Simulation summary

- zincite (zinc oxide), vanadium substituting for Zn, charge +2, spin 1/2, about Cs symmetry, nucleus: Zn with 4 O at 1.94 to 2.10 Å, 3.28 Å from the atom with the most spin, mean of 4 alike: HSE06 (remark: the isotropic part lacks core polarization) ⁶⁷Zn isotropic hyperfine interaction A_iso 4.24 MHz, b(⁶⁷Zn) (hyperfine convention A∥ = a + 2b) 0.32 MHz